Computed values

## extra antimony atom in phosphosilicate glass with a 1:8 P-to-Si ratio, ensemble mean over amorphous models, lowest-energy site in each
HSE06 on r2SCAN geometries results
remark: not checked against measurements; the glass is a bond-switching model
(2+/3+) triple donor level above the valence band: 1.67 eV
(+/2+) double donor level above the valence band: 2.56 eV
(0/+) donor level above the valence band: 3.85 eV
(-/0) acceptor level above the valence band: 5.00 eV

## amorphous In-Ga-O with In:Ga = 1:5, Ga atom (bonded to 5 O; 2.32 Å from the defect) at an O vacancy holding one H (charge +1; as H on metal; the missing O was bonded to 4 Ga; nearest metals Ga at 1.9 Å, Ga at 2.2 Å, Ga at 2.3 Å, Ga at 2.5 Å and Ga at 3.3 Å)
DFT (r2SCAN) results
remark: not checked against measurements; a learned potential made the glass; without the cell's charged background, about 0.2 eV higher per unit of positive charge; with the core hole its sign may differ
Ga 1s XPS binding energy shift (initial-state approximation) referenced to the mean of all Ga sites in the defect-free film: 0.14 eV
initial-state Ga 1s core-level binding energy shift relative to the same atom in the defect-free structure: 0.19 eV

## the reaction AlBrCl* → AlCl* + Br* on Al-terminated D023-ZrAl3(110)
optB88-vdW//rev-vdW-DF2 results
remark: this method puts whole depositions too far uphill
reaction energy with each species adsorbed separately: 0.08 eV

## uncharged 180° DW in SnS-type SnGeSe$_2$ monolayer (top sublayer Ge/Se, bottom sublayer Sn/Se), started on a row with a lower metal, two walls per 10 cells
DFT (PBEsol) results
remark: not checked against measurements; the wall may be at a saddle, and functionals differ widely
σ$_{DW}$ (negative if stripe domains are more stable): 29.81 meV/Å
domain wall thickness from the maximum gradient between adjacent rows: 6.4 Å
maximum polar displacement between domain walls normalized to the single-domain value: 0.98

## vacuum-separated Hf$_{0.5}$Zr$_{0.5}$O$_2$ (011) slab containing 8 cation planes and constructed from the non-centrosymmetric orthorhombic structure (space group Pca2_1), polarization along c, alternating Hf and Zr planes, 2 F⁻ adsorbed on the positive surface and as many O replaced by F on the negative surface per 37 Å² cell
r2SCAN+rVV10 results
remark: not checked against measurements; it may have no barrier to the lower form; only metastable
average bond length of 2-fold coordinated F at the positive polar surface: 2.21 Å
average net atomic charge (Bader) of fluorine with 2 cation neighbors at the polarization's positive face: -0.78 e
average bond length of 3-fold coordinated O at the positive polar surface: 2.11 Å
average net atomic charge (Bader) of oxygen with 3 cation neighbors at the polarization's positive face: -1.29 e

## rutile titanium dioxide [P4$_2$/mnm, No. 136], platinum at the titanium position, net magnetization 1 μB (q = +1), 0 μB (q = 0)
DD-r2SCAN + one-dimensional multiphonon theory with HSE06 coupling results
remark: depends on the cell's size; the host also self-traps holes; from an extrapolated curve; near or past the s-wave limit, so it only shows fast capture; such values missed their lab check badly, and real capture can be far faster
hole-capture cross section of the 0 charge state at 300 K, direct multiphonon process: 2e-14 cm²

## nickel monosilicide [Pnma, No. 62], randomly distributed substitutional S on Si sites, defect-to-lattice-site ratio 6.2:100, corresponding to 12% of the silicon positions
DFT (PBEsol) results
root-mean-square displacement of atoms from their ideal lattice positions: 0.05 Å
max. principal strain vs. ideal crystal of equal volume, any cell, ±2 % points: 1.6 %

## carbon [Fd-3m, No. 227], sulfur at a substitutional site adjacent to a hydrogen interstitial, charge 0, spin 1/2, about Cs symmetry, nucleus: C with 4 C at 1.52 to 1.60 Å, 2.77 Å from the atom with the most spin
hybrid DFT (HSE06) results
¹³C isotropic hyperfine parameter a$_{iso}$: 18.5 MHz
¹³C anisotropic hyperfine parameter b (A∥ = a + 2b): 1.25 MHz
local spin population from Voronoi analysis: 0.010 electrons
l = 0 projected spin population in the atom's PAW sphere: 0.002 electrons
p-projected spin magnetization within the atom's PAW sphere: 0.003 electrons

## SnSSe/PtSe$_2$ heterobilayer (SnSSe on top, Se-Sn-S from the bottom) with the top layer slid 5/12 of the long cell diagonal from AbC CbA stacking, lateral sites named A, B, C from below, anions in upper case, cations in lower case, layers strained to a common in-plane lattice, AbC AcB at 1/3
r2SCAN+rVV10 results
remark: not checked against measurements
total energy relative to the AbC AcB stacking: 8.15 meV per unit cell
interlayer gap Δz between the interfacial atomic planes: 3.202 Å
electrostatic potential difference (vacuum above minus vacuum below): -147.7 mV

## Ga3AlP4 [P-43m], Mo on Ga's site, an ordered alloy
hybrid DFT (HSE06) results
nearest-neighbor Mo-P distance (charge state +1): 2.37 Å
Mo displacement from the ideal lattice site, charge state +1: 0.01 Å
nearest-neighbor Mo-P distance (charge state 0): 2.36 Å
Mo displacement from the ideal lattice site, charge state 0: 0.01 Å
nearest-neighbor Mo-P distance (charge state -1): 2.35 Å
Mo displacement from the ideal lattice site, charge state -1: 0.02 Å

## 4H-SiC [P63mc], As on Si's site next to vanadium (V, which isn't a vacancy) on Si's site, 4H polytype, charge 0, spin 1, on the hexagonal site of Si and the quasi-cubic site of Si, about Cs symmetry, nucleus: As with 4 C at 1.89 to 1.94 Å, part of the defect, 3.17 Å from the atom with the most spin
hybrid DFT (HSE06) results
remark: the isotropic part lacks core polarization; in a test radical the isotropic part was over 25% off the all-electron value
smallest-magnitude principal value of the ⁷⁵As hyperfine tensor: 60.9 MHz
intermediate-magnitude principal value of the ⁷⁵As hyperfine tensor: 61.5 MHz
⁷⁵As principal hyperfine coupling constant of largest magnitude: 68.1 MHz

## the aqueous cleavage of the Hf-N bond of HfF3-NHHf(OH)3 (a cluster model of the oxidised surface of a nitride of Hf) by acid hydrolysis with H3O⁺, 3 further explicit waters, etchant at 1 mol/L, hydrolysis
r2SCAN-D4/SMD//B3LYP-D4 results
remark: this method missed its lab check; the change with temperature is unreliable; the metal has fewer neighbors than in many solids, so may react far more easily than its film; the metal may hold too few waters; ωB97M-V's barriers on metals are below measured ones; forms with a further bridge, which can be much lower, were left out
log10 of the Eyring rate constant per bond (s⁻¹) at 80 °C and 1 M etchant: 2.5
log10 of the Eyring rate constant per bond (s⁻¹) at 160 °C and 1 M etchant: 4.5

## CH$_3$-functionalized amorphous SiO$_2$ (4.1 Si-CH$_3$ per nm²), one impact of a neutral 25 eV Kr atom, incident along the normal, on a line that passes 0.98 Å from H 1.2 Å above the top and 1.54 Å from H 1.4 Å above the top, slab at 0 K
r2SCAN molecular dynamics results
remark: not checked against measurements; one trajectory, not a mean; a learned potential made the glass
off-normal exit angle of the reflected Kr projectile: 32 degrees
change in flight direction of the Kr projectile on reflection: 148 degrees

## bare W(110) surface, band of the symmetric W-C stretch of C bonded to O and three W (one mode per cell) at the reacting site after the step Mo(CO)6 → Mo(CO)5* + CO*, supercell cross-section 1.1 nm²
rev-vdW-DF2 results
remark: the product may have lower forms
mean length of the bonds involved in the stretch: 2.102 Å

## clean In$_2$O$_3$(111) (bixbyite, space group Ia-3), C atom (bonded to 3 H and C; C-C 1.51 Å) of intact adsorbed iPrOH, areal coverage of 0.56 per square nanometer
HSE06 ΔSCF on r2SCAN+rVV10 geometries results
C 1s core-level binding energy (CLBE, from the surface's pre-adsorption vacuum level, aligned to one measured peak): 290.46 eV

## amorphous In-Zn-O with In:Zn = 1:3, 54 Zn atoms, pristine structure from quench run 7
LAK on r2SCAN geometries results
remark: such values missed their lab check; a learned potential made the glass
absolute zinc-67 quadrupolar coupling C_Q averaged over all zinc atoms: 19.3 MHz
average absolute nuclear quadrupole coupling constant (C_Q) of ⁶⁷Zn for the 45 sites with 4-fold oxygen coordination: 18.7 MHz
average absolute nuclear quadrupole coupling constant (C_Q) of ⁶⁷Zn for the 8 sites with 5-fold oxygen coordination: 19.4 MHz